1. ordered Mg$_{0.5}$Zn$_{0.5}$O [P3m1, no. 156]: DFT (r2SCAN) lattice thermal conductivity along a at 300 K by the Boltzmann equation in r2SCAN 51.33 W/(m K), lattice thermal conductivity along b at 300 K by the Boltzmann equation in r2SCAN 51.33 W/(m K), lattice thermal conductivity along c at 300 K by the Boltzmann equation in r2SCAN 36.09 W/(m K), free path beyond which half of the heat is carried at 300 K by the Boltzmann equation in r2SCAN 85.0 nm, mean lattice thermal conductivity with one isotope of each element at 300 K by the Boltzmann equation in r2SCAN 50.39 W/(m K), share of the heat-carrying phonons' scattering that is by four-phonon collisions at 300 K by the Boltzmann equation in r2SCAN 6.9 %
2. Nb$_{3}$N$_{2}$ [Immm, no. 71]: hybrid DFT (HSE06) density 8.38 g/cm³, energy above competing phases 107 meV/atom
3. ScInTe$_{3}$ [R3m, no. 160], gap: own: MPB, on r2SCAN (remark: the shortest wavelength that was tried) shortest wavelength at which a waveguide's dispersion is anomalous 1580 nm
4. Cu$_{2}$Ta$_{4}$O$_{11}$ [C2/c, no. 15]: hybrid DFT (HSE06) calculated least direct gap 2.84 eV, calculated band gap with spin-orbit coupling 2.55 eV, density 8.19 g/cm³, energy above competing phases 20 meV/atom
5. MnTaO4 [P2/c], temperature: 300: Boltzmann equation in r2SCAN (remark: without scattering by spins) mean lattice thermal conductivity in r2SCAN at 300 K 8.65 W/(m K), lattice thermal conductivity in its worst direction at 300 K by the Boltzmann equation in r2SCAN 7.30 W/(m K), ratio of the best direction's lattice thermal conductivity to the worst's at 300 K by the Boltzmann equation in r2SCAN 1.45
6. AgBSe2 [Cc], (010) surface: r2SCAN+rVV10 ionization potential 5.66 eV
7. Zn2GaO2N [Cmc21], temperature: 300: DFT (r2SCAN) lattice thermal conductivity along c at 300 K by the Boltzmann equation in r2SCAN 40.47 W/(m K)
8. Sn$_{3}$S$_{4}$ [C2/m, no. 12]: hybrid DFT (HSE06) least vertical distance from the electrons' band to the next, near its edge, in HSE06, up to 5 eV 1.94 eV, mean mass of the heavier carrier in HSE06 0.40 mₑ
9. Zn$_{2}$SiTe$_{4}$(101) surface [I$\bar{4}$2m, no. 121]: DFT (r2SCAN) ionization potential 5.43 eV
10. Nb$_{6}$FeAl(210) surface [Pm$\bar{3}$, no. 200]: DFT (r2SCAN) surface energy 2.38 J/m²
11. Ca7Mo4O19 [C2/m]: G0W0 from r2SCAN electrons' onset of fast impact ionisation by G0W0 8.69 eV, calculated band gap by G0W0, as the ionisation rates use it 3.87 eV, holes' onset of fast impact ionisation by G0W0 4.8 eV, lifetime of electrons 15 eV above the conduction bottom by G0W0 1.12 fs
12. YNi$_{4}$B [P6/mmm, no. 191], gap: HSE06: r2SCAN, with independent particles thickness for an optical density of 3 at 193 nm 62 nm, film's refractive index n at 193 nm 1.37, film's extinction coefficient k at 193 nm 1.76